First-principles data

When SrMg3PbN4 (Cm) is calculated with MS-PBEl, the electron effective mass is 0.14 electron masses.
We ran DFT (r2SCAN) on LiYbSe2 (R-3m) (on the lattice of LiYbS2) and found that its electron effective mass is 0.34 electron masses.
We ran TASK on Y6WO12 (R-3) (remark: doubtful) and found that its electron effective mass is 7.58 electron masses.
When LaMnSbO6 (P312) is calculated with DFT (r2SCAN), the electron effective mass is 1.33 electron masses.
When Al2Ge2O7 (P4_32_12) is calculated with DFT (r2SCAN), the electron effective mass is 0.35 electron masses.
We ran optPBE-vdW on SbAs3Te6 (P2_1/m) and found that its electron effective mass is 0.21 electron masses.
When ZnWO4 (zinc tungsten oxide) (P2/c) (pressure: 20 GPa) is calculated with DFT (r2SCAN), the electron effective mass is 1.42 electron masses.
When WAlO4 (C2/m) is calculated with DFT (PBEsol) (remark: doubtful), the electron effective mass is 3.38 electron masses.
When KNaSr2Cl6 (R3) (+2.25% strain along the [11-20] axis, no transverse cell relaxation) is calculated with DFT (r2SCAN), the electron effective mass is 0.45 electron masses.
We ran DFT (PBEsol) on SnGeO4 (Cmmm) and found that its electron effective mass is 0.19 electron masses.
When PbP2O6 (P-31m) (pressure: 7.5 GPa) is calculated with DFT (PBEsol), the electron effective mass is 0.80 electron masses.
When SrSbS4 (P-1) (+1.5% equibiaxial strain in (001)) is calculated with DFT (r2SCAN), the electron effective mass is 0.55 electron masses.
We ran r2SCAN+D3(BJ) on C10H14MgN4O8 (P-1) (at 1 GPa) (remark: doubtful) and found that its electron effective mass is 2.60 electron masses.
When Bi2S2Se (Pnnm) is calculated with DFT (PBEsol) (remark: doubtful), the electron effective mass is 0.16 electron masses.
We ran DFT (LDA) on BiO2 (dibismuth tetroxide) (C2/c) (+2% equibiaxial strain in (001)) and found that its electron effective mass is 0.63 electron masses.
When Ba2Sr2Se3Te (I4/mmm) (pressure: 4 GPa) is calculated with DFT (LDA), the electron effective mass is 0.33 electron masses.
When Cs2PdHg2Cl8 (C2/m) is calculated with hybrid DFT (HSE06), the electron effective mass is 1.80 electron masses.
We ran DFT (PBEsol) on CsRb2Ag3As2 (R-3m) and found that its electron effective mass is 0.28 electron masses.
When ZrPt2Se6 (C2/m) (-2.4% equibiaxial strain in (001)) is calculated with HSE06+D3, the electron effective mass is 0.44 electron masses.
We ran DFT (r2SCAN) on PbLaAlS4 (P2_1/m) (at the lattice parameters of BaLaAlS4) (remark: doubtful) and found that its electron effective mass is 1.17 electron masses.
When Pb3Cd2Se5 (R-3m) (uniaxial strain ∥ [11-20]: -1%) is calculated with DFT (r2SCAN), the electron effective mass is 0.19 electron masses.
When Pb4H6Cl10Si4 (P-1) (-2.4% uniaxial strain along [100]) is calculated with rVV10, the electron effective mass is 0.78 electron masses.
When ZrTiO4 (zirconium titanate) (P-42_1m) (uniaxial strain ∥ [001]: +1%) is calculated with TASK (remark: doubtful), the electron effective mass is 4.19 electron masses.
When Al4GaP5 (I-4) is calculated with mBJ (remark: doubtful), the electron effective mass is 0.37 electron masses.